decomposition of adsorbed MoCl to Mo and Cl adatoms on Si-terminated tetragonal-phase MoSi<sub>2</sub>(112) already carrying 12.1 O adatoms per square nanometer, A = 1.24 nm²
functional: rev-vdW-DF2
remark: the layer has a lower arrangement that the search missed; the saddle has no imaginary mode on a rigid slab; the surface itself rearranges; the layer rearranges into a higher form than its reference, and a lower one may exist; may include a further rebuilding of the surface
Mo–Cl distance in the transition state, breaking bond: 3.15 angstrom
net atomic Bader charges summed over the adsorbate in the transition state: -0.35 e
ZPE difference between transition state and initial state: -0.01 eV

reaction MoCp2Cl2* + Al* → MoCp2Cl* + AlCl* on Mo(110)
functional: rev-vdW-DF2
remark: further bonds break past the saddle
Mo–Cl distance in the transition state, breaking bond: 2.54 angstrom
transition-state Cl–Al distance for the bond being formed: 3.38 angstrom
magnitude of the TS imaginary frequency with the slab atoms held fixed: 102 cm-1
net atomic Bader charges summed over the adsorbate in the transition state: -1.08 e
ZPE difference between transition state and initial state: -0.03 eV